wurtzite GaN with Sr on 25% of the cation sites and Zr on 25% of the cation sites, stress-free, one quasi-random Ga24Sr12Zr12N48 cell, single domain
functional: LDA
remark: not checked against measurements
piezoelectric stress coefficient e33: 1.84 C/m²
piezoelectric stress coefficient e31: -0.36 C/m²
piezoelectric stress coefficient e15: -0.39 C/m²
substrate-clamped piezoelectric coefficient (e31,f): -1.43 C/m²

polar orthorhombic (Pca21) Hf0.5Zr0.5O2, (111) film at +3% biaxial strain, one quasi-random Hf16Zr16O64 cell, single domain, axis 1 the long one and 3 along the polarization as counted from fluorite
functional: PBEsol
remark: not checked against measurements
piezoelectric stress coefficient e33: -1.80 C/m²
piezoelectric stress coefficient e31: -3.43 C/m²
piezoelectric stress coefficient e32: -2.29 C/m²
piezoelectric stress coefficient e15: -0.56 C/m²
piezoelectric stress coefficient e24: 0.80 C/m²

wz-AlN:Zn,Ge with 25% Zn and 25% Ge as percentages of all cation sites, stress-free, one quasi-random Al24Zn12Ge12N48 cell, single domain
functional: r²SCAN+rVV10
remark: not checked against measurements
piezoelectric stress coefficient e33: 0.96 C/m²
piezoelectric stress coefficient e31: -0.46 C/m²
piezoelectric stress coefficient e15: -0.32 C/m²
substrate-clamped piezoelectric coefficient (e31,f): -0.71 C/m²

Y-doped wurtzite Al0.75Sc0.25N with Y on 16.7% of cation sites, (0001) film at +3% biaxial strain, one quasi-random Al28Sc12Y8N48 cell, single domain
functional: r²SCAN+rVV10
remark: not checked against measurements
piezoelectric stress coefficient e33: 3.41 C/m²
piezoelectric stress coefficient e31: -0.68 C/m²
piezoelectric stress coefficient e15: -0.11 C/m²
substrate-clamped piezoelectric coefficient (e31,f): -3.39 C/m²

polar orthorhombic (Pca21) Hf0.25Zr0.75O2 with Ca on 3.12% of the cation sites and compensating vacancies on 1.56% of the O sites, stress-free, one quasi-random Zr24Hf7CaO63 cell, single domain, axis 1 the long one and 3 along the polarization as counted from fluorite
functional: HSE06
remark: not checked against measurements
piezoelectric stress coefficient e33: -1.19 C/m²
piezoelectric stress coefficient e31: -1.65 C/m²
piezoelectric stress coefficient e32: -1.63 C/m²
piezoelectric stress coefficient e15: -0.27 C/m²
piezoelectric stress coefficient e24: 0.57 C/m²

Al/F co-substituted polar orthorhombic ZrO2, Al at 3.12% of the cation sublattice and F at 1.56% of the anion sublattice, stress-free, one quasi-random Zr31AlO63F cell, single domain, axis 1 the long one and 3 along the polarization as counted from fluorite
functional: LDA
remark: not checked against measurements
piezoelectric stress coefficient e33: -1.77 C/m²
piezoelectric stress coefficient e31: -1.39 C/m²
piezoelectric stress coefficient e32: -1.79 C/m²
piezoelectric stress coefficient e15: -0.23 C/m²
piezoelectric stress coefficient e24: 0.76 C/m²

wz-AlN:Ca,Hf with 16.7% Ca and 16.7% Hf as percentages of all cation sites, (0001) film at -1% biaxial strain, one quasi-random Al32Ca8Hf8N48 cell, single domain
functional: PBEsol
remark: not checked against measurements
piezoelectric stress coefficient e33: 1.61 C/m²
piezoelectric stress coefficient e31: -0.79 C/m²
piezoelectric stress coefficient e15: -0.41 C/m²
substrate-clamped piezoelectric coefficient (e31,f): -1.63 C/m²

Er-doped wurtzite AlN with Er on 50% of cation sites, stress-free, one quasi-random Al24Er24N48 cell, single domain
functional: LDA
remark: not checked against measurements
piezoelectric stress coefficient e33: 2.86 C/m²
piezoelectric stress coefficient e31: -0.71 C/m²
piezoelectric stress coefficient e15: -0.23 C/m²
substrate-clamped piezoelectric coefficient (e31,f): -2.84 C/m²

polar orthorhombic (Pca21) ZrO2 with La on 6.25% of the cation sites and compensating vacancies on 1.56% of the O sites, (111) film at -2% biaxial strain, one quasi-random Zr30La2O63 cell, single domain, axis 1 the long one and 3 along the polarization as counted from fluorite
functional: r²SCAN
remark: not checked against measurements
piezoelectric stress coefficient e33: -1.55 C/m²
piezoelectric stress coefficient e31: -1.23 C/m²
piezoelectric stress coefficient e32: -1.97 C/m²
piezoelectric stress coefficient e15: -0.11 C/m²
piezoelectric stress coefficient e24: 0.74 C/m²

wurtzite GaN with Sc on 50% of the cation sites, stress-free, one quasi-random Ga24Sc24N48 cell, single domain
functional: PBEsol
remark: not checked against measurements
piezoelectric stress coefficient e33: 2.75 C/m²
piezoelectric stress coefficient e31: -0.61 C/m²
piezoelectric stress coefficient e15: -0.19 C/m²
substrate-clamped piezoelectric coefficient (e31,f): -3.09 C/m²

polar orthorhombic (Pca21) Hf0.5Zr0.5O2 with Ca on 3.12% of the cation sites and compensating vacancies on 1.56% of the O sites, (111) film at 0% biaxial strain, one quasi-random Zr16Hf15CaO63 cell, single domain, axis 1 the long one and 3 along the polarization as counted from fluorite
functional: r²SCAN+rVV10
remark: not checked against measurements
piezoelectric stress coefficient e33: -1.37 C/m²
piezoelectric stress coefficient e31: -1.28 C/m²
piezoelectric stress coefficient e32: -1.60 C/m²
piezoelectric stress coefficient e15: -0.19 C/m²
piezoelectric stress coefficient e24: 0.65 C/m²

polar orthorhombic (Pca21) HfO2 with Ca on 3.12% of the cation sites and compensating vacancies on 1.56% of the O sites, (111) film at +3% biaxial strain, one quasi-random Hf31CaO63 cell, single domain, axis 1 the long one and 3 along the polarization as counted from fluorite
functional: r²SCAN
remark: not checked against measurements; functionals disagree widely
piezoelectric stress coefficient e33: -2.13 C/m²